Simulation summary

Calculations on a Ga(Si) center (site 4 of 8) in SnGeSi4 (Pm, no. 6) (on 1 of 16 sublattice sites) with DFT (LDA) (remark: doubtful: it includes the strain energy of another functional's geometry) yield an energy of substitution of -0.05 eV.

Calculations on Al substituting for In (site 2 of 5) in In5GaSe6 (P3m1) (1 in 20) with MACE-MPA-0+D3(BJ) (machine-learned potential) yield an energy of substitution of -0.28 eV.

With DFT-r2SCAN, we obtain for a Bi(Cu) center (site 1 of 2) in enargite-type Cu3SbS4 (on 1 of 12 sublattice sites) an energy of substitution of 1.10 eV.

With PET-OMAD-S (machine-learned potential), we obtain for a Li(Ga) center (5-fold site) in Al4Ga3MgSr2 (C222, no. 21) (on 1 of 9 sublattice sites) an energy of substitution of 0.77 eV.

Calculations on a Zr(La) center (3-fold site) in Pt2La7Te2 (Imm2, no. 44) (on 1 of 21 sublattice sites) with MACE-MPA-0 (machine-learned potential) yield an energy of substitution of 1.46 eV.

Calculations on a P(O) center (2-fold site) in rubidium iodate (Pmn21, no. 31) (on 1 of 24 sublattice sites) with SOGGA11 (remark: doubtful: it includes the strain energy of another functional's geometry) yield an energy of substitution of 3.17 eV.

Calculations on a Ni(Ge) center in ZnCu2GeTe4 (I-42m, no. 121) (on 1 of 4 sublattice sites) with DFT (LDA) (remark: doubtful: it includes the strain energy of another functional's geometry) yield an energy of substitution of 0.40 eV.

Calculations on a Mg(Zn) center (site 1 of 3) in Zn3HgCd3Te7 (R3m, no. 160) (on 1 of 9 sublattice sites) with DFT-r2SCAN yield an energy of substitution of -1.08 eV.